## SrSnHgO₂Br₂ [Cm, no. 8]
r2SCAN results
lowest optical phonon at the zone centre (negative if imaginary): 51.50 cm⁻¹
mean electronic relative permittivity: 4.591
long-wavelength refractive index (mean over directions): 2.143

## SrOCl [C2/m, no. 12]
HSE06+D3 results
lowest optical phonon at the zone centre (negative if imaginary): 86.75 cm⁻¹